We ran AM05 on the tetragonal Sc<sub>5</sub>PdNi<sub>4</sub> (110) surface (P4/mmm) (6.7 Å thick film) (remark: doubtful) and found that its density of states within about 0.2 eV of the Fermi level is 0.726 states/eV per atom.

We ran MVS on a neutral C vacancy in Sn2Si5C (Pm) (32-atom cell) and found that its density of states within about 0.4 eV of the Fermi level is 0.166 states/eV per atom.

When a neutral vacant Si site (Va<sub>Si</sub>) in trigonal tantalum disilicide (P3<sub>2</sub>12) (27 atoms/cell) is calculated with PBEsol, the density of states within about 0.4 eV of the Fermi level is 0.303 states/eV per atom.

We ran PBEsol on the tetragonal Ti<sub>8</sub>In (001) surface (I4/mmm) (3.9 Å thick film) and found that its surface energy is 1.73 J/m2.

We ran LDA on N substituting for S in a sheet of GeS (6.25% N) (remark: doubtful: a missing or small moment may come from starting with too little spin, or none) and found that its work function is 5.89 eV.

When the tetragonal CaTiIr<sub>2</sub>Ge (100) surface (I-4m2) (8.1 Å thick film) is calculated with PBEsol, the density of states within about 0.2 eV of the Fermi level is 0.703 states/eV per atom.

When an Au dopant on a Pd site (Au<sub>Pd</sub>) in tetragonal SrPdGe<sub>3</sub> (I4mm) (1-in-5 replacement) is calculated with r²SCAN, the substitution energy is 0.70 eV.

When monoclinic BeGaSiN<sub>3</sub> (Cc) is calculated with PBEsol, the energy of formation is -1.08 eV/atom.

We ran vdW-DF on a neutral Al-on-In antisite defect (Al<sub>In</sub>) in tetragonal ordered ZrIn<sub>0.5</sub>Al<sub>0.5</sub> (P4/mmm) (32 atoms/cell) (remark: doubtful: the average over energy may be far from the value at the Fermi level itself, and can even change the other way) and found that its density of states within about 0.4 eV of the Fermi level is 0.684 states/eV per atom.

When the orthorhombic CaCuO<sub>2</sub> (110) surface (Cmmm) (18.9 Å thick film) is calculated with AM05, the work function is 5.44 eV.

We ran PBEsol on tetragonal K<sub>4</sub>Mg<sub>4</sub>As<sub>2</sub>BiSb (I4mm) and found that its bulk modulus is 25 GPa.

When the monoclinic SrFeN<sub>2</sub> (001) surface (P2<sub>1</sub>/c) (12.3 Å thick film) is calculated with HSE06 (remark: doubtful: it includes the strain energy of another functional's geometry), the surface energy is 0.81 J/m2.